Simulation summary

With PET-OMat-S (machine-learned potential), we obtain for cubic BaSrV2O6 (barium strontium vanadium oxide) in Fm-3m, No. 225 a min. optical phonon freq. at Γ (imag. as negative) of -680.5 cm^-1.

Calculations on orthorhombic TiTaSi4 (titanium tantalum silicide) in F222, No. 22 (at 8 GPa) with DFT (PBE) yield a maximum first-shell bond length around titanium of 3.183 Å and a volumetric change of -4.430 %.